Simulation summary

formula  symmetry  case  theory  remark  Nb 3d XPS chemical shift vs. Nb on the Zr site (q = +1) [eV]  Nb 3d BE shift due to initial-state effects, relative to the Nb-on-Zr defect at q = +1 [eV]  final-state contribution to the Nb 3d core-level shift relative to Nb on the Zr site in charge state +1 [eV]
monoclinic ZrO2  P21/c  gallium substituting for zirconium paired with niobium substituting for zirconium, charge 0, atom: Nb with 7 O at 1.93 to 2.33 Å, part of the defect  r²SCAN ΔSCF  such values missed their lab check, which had only other elements  -0.39  -0.41  0.02